DFT results

According to GGA-PBE, RbAu3O2 (P-3m1) (remark: without LO-TO splitting) has a highest-frequency Γ mode without LO–TO splitting of 526 cm⁻¹.
According to LDA, Ti₂SnPb₃O₉ (Cm) has an atomic volume of 12 Å³ per atom.
According to LDA, ScInO₃ (R3c) has a formation enthalpy of -2.8 eV/atom.
At the r2SCAN0 level, AlSc₂YN₄ (P2/m) shows a calculated smallest direct gap of 2.377 eV.